Computed values

ZnGaInO4 (space group P2/m, no. 10), V_O-N_O pair, Ga and Zn ordered in rows, charge +1, Cs symmetry, local vibrational mode: the only one by PBEsol at r²SCAN's lattice (remark: its lab check passed, but had no case like this) → vibrational frequency in the harmonic approximation 778 cm⁻¹
clean NiSi(010) (Pnma setting, b the shortest axis), C atom (bonded to 3 H and C) of intact adsorbed acetic acid, adsorbed at a surface density of 0.89 × 10¹⁴ per cm² by RPBE ΔSCF on r²SCAN+rVV10 geometries (remark: not checked against measurements; the thin slab distorts; the surface is metastable, as it has a lower form; at best metastable, as a reacted form is lower) → binding-energy shift ΔEB of the C 1s level from that of C bound to 3 H and one C in gaseous AcOH after addition of the adsorbate-free surface's work function φ -2.17 eV
Ir(hfac)(CO)2* dissociation to Ir(CO)2* + hfac* on the (211) facet of iridium, hfac: hexafluoroacetylacetonate by RPBE//rev-vdW-DF2 → intrinsic activation energy of the surface step, from the adsorbed reactant 0.08 eV, transition-state energy referenced to the vapor-phase reactant -1.57 eV
CH3OH* dissociation to CH3O* + H* on CO/Rh(111) with 6.0 CO species/nm², supercell area of 1.01 nm² by optB88-vdW//rev-vdW-DF2 (remark: not checked against measurements) → energy change of the surface reaction, each species adsorbed on its own 0.07 eV
oxygen adatom defect on an unsupported buckled honeycomb arsenic monolayer by HSE06 hybrid DFT (remark: such sites, shapes and spins missed their lab check) → h_O above the outer atomic plane (q = -2) 1.26 Å, Bader charge of the O atom in charge state -2 -1.22 e
unsupported c-ZrO2(111) film (P-43m, 5 cation layers), at -3% biaxial strain, bare, held to its symmetry by r²SCAN on r²SCAN+rVV10 geometries (remark: not checked against measurements) → energy of the bulk counterpart under the same strain above the strain-free bulk P21/c phase 167.7 meV per cation
Zn(acac) adsorbed on Co(0001), acac: acetylacetonate by RPBE//rev-vdW-DF2 (remark: the same calculation in rev-vdW-DF2 missed its lab check; some starts fell apart, so it may be short-lived) → reaction energy to form it from solid zinc and gaseous CH4, H2O and H2 5.55 eV
Mo (533) (space group Im-3m, no. 229), vicinal to (211), no surface reconstruction by LDA on rescaled PBEsol geometries (remark: not checked against measurements) → surface energy per unit area 3.5 J/m2; vs measured: Mo (Im-3m): mean surface energy 1.96 J/m² (solid-vapor, at the melting point)